First-principles data

At the r2SCAN meta-GGA level, tetragonal Fe5Si2B (I4/mcm, #140) shows a maximum local magnetic moment of 2.34 μ_B, a magnetic polarization J of 0.00 T, an abs((N_↑ − N_↓)/(N_↑ + N_↓)) at EF of 0.00 % and an energy of the lowest non-ferromagnetic order relative to the ferromagnetic state of -5 meV per magnetic atom.
At the r2SCAN meta-GGA level, tetragonal Fe5Co4 (I4/mmm, #139) shows a maximum local magnetic moment of 3.02 μ_B, a magnetic polarization J of 2.44 T, an abs((N_↑ − N_↓)/(N_↑ + N_↓)) at EF of 40 % and an energy of the lowest non-ferromagnetic order relative to the ferromagnetic state of 207 meV per magnetic atom.
According to r2SCAN meta-GGA, rhombohedral Mn5Ga8 (R3m, #160) has a maximum local magnetic moment of 3.49 μ_B, a magnetic polarization J of 0.00 T, an abs((N_↑ − N_↓)/(N_↑ + N_↓)) at EF of 0.00 % and an energy of the lowest non-ferromagnetic order relative to the ferromagnetic state of -47 meV per magnetic atom.
According to r2SCAN+U, orthorhombic CuMn2O6 (Pnnm, #58) has a maximum local magnetic moment of 2.53 μ_B, a magnetic polarization J of 0.42 T, an abs((N_↑ − N_↓)/(N_↑ + N_↓)) at EF of 100 % and an energy of the lowest non-ferromagnetic order relative to the ferromagnetic state of -99 meV per magnetic atom.